DFT results

Crystal  Symmetry  System  Theory  Remark  Result  measured
Co$_4$NiCu intermetallic  P3m1  (11$\bar{2}$0) surface, 6.1 Å slab  vdW-DF  doubtful: it includes the strain energy of another functional's geometry  surface energy γ 2.38 J/m^2  -
vanadium phosphide V$_3$P  Pm$\bar{3}$n  Se on the P site, substitution level 1/8  PBEsol+DMFT  -  largest long-lived d-shell local moment in the paramagnetic state 0.124 Bohr magnetons; largest instantaneous d-shell magnetic moment 1.853 Bohr magnetons  -
SnC2O4  C2/c  Ge substituting for Sn, 1 in 6  HSE  -  calculated widest gap in the density of states around E$_F$ 3.711 eV; calculated HOMO-LUMO gap 3.711 eV  -
V2In  I4/mmm  -  HISS  -  elastic tensor component C$_{33}$ 224.9 GPa; elastic tensor component C$_{44}$ 122.2 GPa; polycrystalline Poisson's ratio ν (Hill average) 0.236; longitudinal wave speed c$_L$ in a polycrystal 6.158 km/s; speed of sound (shear waves, polycrystal) 3.622 km/s; Debye characteristic temperature from elastic data 479.0 K  -
YZnSn$_2$ intermetallic  P4/nmm  (1 0 0) surface, 4.3 Å slab  r²SCAN+SOC  -  electronic density of states near the Fermi level (within about 0.2 eV) 0.716 states/eV per atom  -
hafnium nickel germanide HfNiGe$_2$  P4/nmm  (1 0 0) surface, 3.8 Å slab  HISS+SOC  -  calculated E$_g$ 0.00 eV  -
titanium tantalum antimonide Ti$_2$TaSb  P4$_2$/mmc  -  rMS-RPBEl  -  electronic density of states near the Fermi level (within about 0.4 eV) 1.245 states/eV per atom  -
molybdenum vanadium sulfide MoVS$_4$  Cm  two-dimensional (2D) nanosheet, 2 ML  r²SCAN+D3(BJ)  -  mean nearest-neighbour distance 2.355 Å; thickness excluding van der Waals radii 8.986 Å; average spacing between adjacent layers 5.956 Å  -
RuGaF6  R-3  neutral Ga-on-Ru antisite, 32-atom cell  HLE16  -  net spin magnetic moment per cell 3 Bohr magnetons; maximum local spin moment 0.949 Bohr magnetons  -
TbTl3  Pm-3m  -  r²SCAN  not the ground state  magnetization M 1.51 μB/atom  -
(0 0 1)-oriented orthorhombic CsO$_4$I surface  Pnma  7.2 Å slab  GGA-PBEsol  -  surface energy γ 0.09 J/m^2  -
CrRh4  I4/m  (110) surface, 12.6 Å film  v2-sregTM  -  magnetization M 0.28 μB/atom  -
(0 0 1)-oriented CuSbS$_2$ surface  C2/c  10.6 Å slab  HSE  doubtful  E$_{vac}$ − E$_{CBM}$ 4.62 eV  CuSbS2 (Pnma): electron affinity = 3.43 eV (XPS)
AgInSn$_3$ intermetallic  C2/m  -  GGA-PBEsol  -  lowest zone-centre optic mode frequency (negative when imaginary) 33.70 cm^-1  -
NaLiZnSe2  C2/m  (010) surface, thickness t = 4.0 Å  HSE  -  E$_{vac}$ − E$_{CBM}$ 2.39 eV  -
nickel phosphide Ni$_8$P  I4/mmm  (1 0 1) surface, 9.4 Å slab  HSE12s  doubtful: the cells may be in different spin or electronic states, so their differences needn't come from the stated change  electronic density of states near the Fermi level (within about 0.2 eV) 0.225 states/eV per atom; spin polarization near the Fermi level -2.45 %; maximum local spin moment 1.024 Bohr magnetons  -
calcium scandium copper selenide CaScCuSe$_3$  P2$_1$/m  neutral Li in an interstitial position, 24 atoms per supercell, pure elements as reference  r²SCAN+D3(BJ)  -  E$_{form}$ -0.63 eV  -
Ga$_6$Al$_{15}$Si$_2$P$_{19}$  P1  well-separated dopants  HSE  doubtful: the cells may be in different spin or electronic states, so their differences needn't come from the stated change  calculated widest gap in the density of states around E$_F$ 1.592 eV  -
Zn$_{13}$Al$_2$ intermetallic  R$\bar{3}$m  neutral Al on the Zn site (9-fold site), supercell of 30 atoms, under zinc-rich conditions  GGA-PBEsol  doubtful: the cells may differ in a second way, such as a distortion that only some of them made, so their differences needn't come from the stated change  E$_{form}$ -1.00 eV  -
strontium tantalum oxide SrTa$_3$O$_6$  R3m  neutral Sr vacancy, 50-atom supercell  vdW-DF-C09  -  electronic density of states near the Fermi level (within about 0.4 eV) 0.408 states/eV per atom  -
HfPtSe$_2$Te$_2$  Cm  two-dimensional (2D) nanosheet, 2 ML  HSE06+D3(BJ)  doubtful  E$_{vac}$ − E$_{CBM}$ 4.77 eV  -
PbCd2Te3  P1  -  r²SCAN  -  lattice parameter a 4.590 Å; cell length b 4.590 Å; unit-cell edge length c 23.91 Å  -
BaMg2O3  Immm  (100) surface, 3.5 Å film  HSE  -  E$_{vac}$ − E$_{CBM}$ 1.53 eV  -
TiRh3  -  (111) film, about 13 Å thick, with Ir for the outermost Rh  LDA  -  electron work function 4.86 eV  -